Crystal	Space group	System	Theory	Remark	Result
AsGa	-	V$_{Ga}^{0}$, 54-atom cell	DFT (PBE)	doubtful	M$_{tot}$ per cell 0.240 μB; largest atomic spin magnetic moment 0.019 μB
CdS$_{2}$SeTeZn$_{3}$	Pmm2	-	PET-OMat-S (machine-learned potential)	-	mixing enthalpy with respect to Pmm2 CdZn$_{3}$Se$_{3}$Te and Pmm2 CdZn$_{3}$S$_{3}$Te 5.375 meV atom⁻¹
AlGaN2	-	sheet	HSE06 hybrid DFT	-	computed energy band gap 3.78 eV
Ti6C5N	C2/m	As substituting for C (site 1 of 3), 1 in 15	DFT (PBE)	doubtful: it includes the strain energy of another functional's geometry	ΔE$_{sub}$ 2.88 eV